Calculated properties

* SrTl4Br6 (space group R-3c): r2SCAN+rVV10 field gradient Vzz (Sr) -0.057 ×10²¹ V/m², field gradient's asymmetry (Sr) 0.00, quadrupole coupling size (Sr) 0.418 MHz, highest NQR line (Sr) 0.070 MHz, field gradient Vzz (Br) 3.01 ×10²¹ V/m², field gradient's asymmetry (Br) 0.73
* Ta2NbMo2 (space group C2/m): DFT-r2SCAN field gradient Vzz (Nb) -0.97 ×10²¹ V/m², field gradient's asymmetry (Nb) 0.35, quadrupole coupling size (Nb) 7.51 MHz, highest NQR line (Nb) 1.24 MHz
* TlRb2AsF6 (space group R3): DFT-r2SCAN field gradient Vzz (Tl) -10.8 ×10²¹ V/m², field gradient's asymmetry (Tl) 0.00, field gradient Vzz (As) -20.6 ×10²¹ V/m², field gradient's asymmetry (As) 0.00, quadrupole coupling size (As) 155 MHz, highest NQR line (As) 77.5 MHz
* WK3F7 (space group Cm): r2SCAN+U field gradient Vzz (W) -20.7 ×10²¹ V/m², field gradient's asymmetry (W) 0.30
* ZrTm3Li3S8 (space group R-3m): DFT-r2SCAN field gradient Vzz (Li) 0.006 ×10²¹ V/m², field gradient's asymmetry (Li) 0.38, quadrupole coupling size (Li) 0.0059 MHz, highest NQR line (Li) 0.003 MHz, field gradient Vzz (Zr) 0.38 ×10²¹ V/m², field gradient's asymmetry (Zr) 0.00
* NbGaSrO5 (space group C2/c): DFT-r2SCAN field gradient Vzz (Sr) 10.9 ×10²¹ V/m², field gradient's asymmetry (Sr) 0.09, quadrupole coupling size (Sr) 80.4 MHz, highest NQR line (Sr) 13.4 MHz, field gradient Vzz (Ga) 2.39 ×10²¹ V/m², field gradient's asymmetry (Ga) 0.40
* SrCoNiAs2 (space group I-4m2): DFT-r2SCAN field gradient Vzz (As) 4.84 ×10²¹ V/m², field gradient's asymmetry (As) 0.12, quadrupole coupling size (As) 36.4 MHz, highest NQR line (As) 18.2 MHz
* Sn2In3 (space group R-3m): DFT-r2SCAN field gradient Vzz (Sn) -0.70 ×10²¹ V/m², field gradient's asymmetry (Sn) 0.00
* Ni2Mg3Ge (space group Fd-3m): DFT-r2SCAN field gradient Vzz (Mg) -1.37 ×10²¹ V/m², field gradient's asymmetry (Mg) 0.16, quadrupole coupling size (Mg) 6.58 MHz, highest NQR line (Mg) 1.96 MHz, field gradient Vzz (Ni) -3.02 ×10²¹ V/m², field gradient's asymmetry (Ni) 0.00
* CaRh3Si7 (space group R-3c): DFT-r2SCAN field gradient Vzz (Ca) 1.56 ×10²¹ V/m², field gradient's asymmetry (Ca) 0.00, quadrupole coupling size (Ca) 1.54 MHz, highest NQR line (Ca) 0.329 MHz, field gradient Vzz (Rh) -4.24 ×10²¹ V/m², field gradient's asymmetry (Rh) 0.25
* PtMgO2 (space group Cmmm): DFT-r2SCAN field gradient Vzz (Mg) -1.49 ×10²¹ V/m², field gradient's asymmetry (Mg) 0.02, quadrupole coupling size (Mg) 7.18 MHz, highest NQR line (Mg) 2.15 MHz
* Sr2BaTe3 (space group Immm): r2SCAN+rVV10 field gradient Vzz (Ba) -2.23 ×10²¹ V/m², field gradient's asymmetry (Ba) 0.70, quadrupole coupling size (Ba) 12.7 MHz, highest NQR line (Ba) 6.86 MHz, field gradient Vzz (Sr) 0.89 ×10²¹ V/m², field gradient's asymmetry (Sr) 0.41
* Co7Hf4Si6 (space group Im-3m): DFT-r2SCAN field gradient Vzz (Hf) 38.6 ×10²¹ V/m², field gradient's asymmetry (Hf) 0.00, quadrupole coupling size (Hf) 3148 MHz, highest NQR line (Hf) 674 MHz, field gradient Vzz (Si) 2.12 ×10²¹ V/m², field gradient's asymmetry (Si) 0.00
* InBa3P3 (space group Cmce): r2SCAN+rVV10 field gradient Vzz (In) 4.46 ×10²¹ V/m², field gradient's asymmetry (In) 0.93, quadrupole coupling size (In) 83.2 MHz, highest NQR line (In) 12.8 MHz
* Pt9Ti2Zr (space group P4/mmm): DFT-r2SCAN field gradient Vzz (Zr) 0.31 ×10²¹ V/m², field gradient's asymmetry (Zr) 0.00, quadrupole coupling size (Zr) 1.33 MHz, highest NQR line (Zr) 0.400 MHz, field gradient Vzz (Ti) -0.13 ×10²¹ V/m², field gradient's asymmetry (Ti) 0.00
* Al2Zn2AgCa (space group P-3m1): DFT-r2SCAN field gradient Vzz (Ca) -0.21 ×10²¹ V/m², field gradient's asymmetry (Ca) 0.00, quadrupole coupling size (Ca) 0.205 MHz, highest NQR line (Ca) 0.044 MHz, field gradient Vzz (Ag) 0.46 ×10²¹ V/m², field gradient's asymmetry (Ag) 0.00